Calculated properties

Task: estimate the rVV10 result for Mo3Se4Te2 (space group Cm) (remark: doubtful).
Answer: CBM effective mass 0.65 m₀

Q: What does PET-OMAD-S (machine-learned potential) give for the (112̄0) surface of Ti₄CuAl₃ (space group R3m) (d_slab = 7.1 Å)?
A: The surface energy σ is 1.70 J/m².

Task: estimate the r2SCAN meta-GGA result for the (0 0 1) surface of Sc₆Ru₅Ge (space group Immm) (d_slab = 20.2 Å).
Answer: surface energy σ 2.24 J/m²

Q: What does DFT (PBEsol) give for Pt substituting for Fe (PtFe) (15-fold site) in Fe₅Si₃ (space group P6₃/mcm) (site fraction 1/20)?
A: The substitution energy is -0.27 eV.

Q: What does r2SCAN meta-GGA give for As substituting for Hg (AsHg) in cinnabar HgTe (site fraction 1/12)?
A: The substitution energy is 1.44 eV.

Task: estimate the DFT-LDA result for a neutral Sb vacancy (next to 4 Ga) in Ga2Al3Sb5 (space group I-4m2) (30-atom cell, from the pure elements) (remark: doubtful: it includes the strain energy of another functional's geometry).
Answer: defect formation enthalpy ΔHf 3.32 eV

Task: estimate the r²SCAN+rVV10 result for Bi substituting for Ca in CaLa2Se4 (space group P2/m) (1 in 4) (remark: doubtful).
Answer: computed widest DOS gap near the Fermi level EF 1.708 eV

Q: What does HSE06 hybrid DFT give for a neutral Si vacancy (site 2 of 3) in Sn3Ge2Si3 (space group P3m1) (32-atom cell, from the pure elements) (remark: doubtful: it includes the strain energy of another functional's geometry)?
A: The defect formation enthalpy ΔHf is 1.52 eV.

Q: What does HISS give for As substituting for O (AsO) in FeMoO₄ (space group F4̄3m) (site fraction 1/16)?
A: The electronic DOS in a window of about ±0.4 eV centered on the Fermi energy is 0.000 states/eV per atom, the net spin magnetisation per cell is 17 μB and the largest atomic spin magnetic moment is 3.678 μB.

Task: estimate the rev-vdW-DF2 result for the (1 1 0) surface of TaPt₂ (space group I4/mmm) (d_slab = 11.9 Å).
Answer: E_vac − EF 5.18 eV

Q: What does MS-B86bl give for Pd₁₀InHgSe₂ (space group I4/mmm) (remark: doubtful: it includes the strain energy of another functional's geometry)?
A: The ΔH_mix relative to Pd₅InSe (P4/mmm) and Pd₅HgSe (P4/mmm) is -2.609 meV atom⁻¹.

Q: What does r2SCAN meta-GGA give for Ta substituting for Nb (TaNb) (4-fold site) in Nb₃S (space group C2) (site fraction 1/24)?
A: The lattice parameter a is 11.43 Å, the b-axis length is 10.34 Å, the lattice constant c is 4.872 Å, the average distance from the impurity site to the 4 nearest atoms is 2.587 Å and the per-atom volume change ΔV/V0 is -0.067 %.

Q: What does HSE06 hybrid DFT give for a (100) film of HfCuSi2 (about 7 Å thick, with Ni for the outermost Cu)?
A: The computed electronic band gap is 0.00 eV.

Task: estimate the r2SCAN meta-GGA result for the (0 0 1) surface of Ti₂Au (space group I4/mmm) (d_slab = 22.3 Å).
Answer: electronic DOS in a window of about ±0.2 eV centered on the Fermi energy 0.973 states/eV per atom

Q: What does DFT (PBEsol) give for Ga₅AlP₄Sb₂ (space group Cm)?
A: The computed electronic band gap is 0.00 eV.

Task: estimate the DFT (PBEsol) result for Zr₂MoSi₆ (space group C222) (remark: without LO-TO splitting).
Answer: ω_max(Γ) 400 cm^-1

Task: estimate the r2SCAN meta-GGA result for Zr substituting for Ti (ZrTi) in calcite-type TiBO₃ (space group R3̄c) (site fraction 1/8).
Answer: net spin magnetisation per cell 8 μB and largest atomic spin magnetic moment 1.056 μB

Task: estimate the DFT (PBEsol) result for the (0 1 0) surface of Ag₂In (space group Pnma) (d_slab = 4.2 Å) (remark: doubtful).
Answer: electronic DOS in a window of about ±0.2 eV centered on the Fermi energy 0.283 states/eV per atom

Task: estimate the HSE06 hybrid DFT result for Pb substituting for In (PbIn) in InGa₃P₃Sb (space group Pm) (site fraction 1/4) (remark: doubtful: it includes the strain energy of another functional's geometry).
Answer: substitution energy 1.89 eV

Task: estimate the r2SCAN meta-GGA result for the (112̄0) surface of RhNi₂Te₆ (space group P3̄1m) (d_slab = 6.7 Å).
Answer: surface energy σ 0.57 J/m²

Task: estimate the BEEF-vdW result for the (100) surface of MgZn2S2Se (space group Imm2) (9.7 Å film) (remark: doubtful: it includes the strain energy of another functional's geometry).
Answer: surface energy σ 0.46 J/m²

Task: estimate the DFT-LDA result for a neutral Mo vacancy (VMo) in Ti₅MoCu₂ (space group I4/mmm) (periodic cell with 32 atoms).
Answer: electronic DOS in a window of about ±0.4 eV centered on the Fermi energy 1.389 states/eV per atom

Q: What does r²SCAN+D3(BJ)-ATM give for the (11-20) surface of ZrCuGa (space group P-6m2) (6.2 Å film)?
A: The electronic DOS in a window of about ±0.2 eV centered on the Fermi energy is 0.698 states/eV per atom.

Q: What does MACE-MPA-0 (machine-learned potential) give for ordered SrTe₀.₇₅Se₁.₂₅ (space group P1)?
A: The atomic volume is 32.7 Å^3/atom.